Computed values

We ran PBE on a substitutional O impurity at the N site in Ti2CN (No. 166) (14.3% O) and found that its lattice constant a is 3.033 Å, its lattice constant c is 14.93 Å, its mean distance from the doped site to its 6 nearest neighbours is 2.212 Å and its change in volume per atom is 0.316 %.

We ran PBE on a substitutional Co impurity at the Si site (next to 4 Si) in CSi3 (No. 115) (1 in 24) and found that its density of states within about 0.4 eV of the Fermi level is 0.223 states/eV per atom.

When a (110) film of InN (about 11 Å thick, with B for the outermost In) is calculated with PBE, the ionization potential is 5.97 eV.

When a sheet of BN is calculated with HSEsol, the ionization potential is 6.75 eV.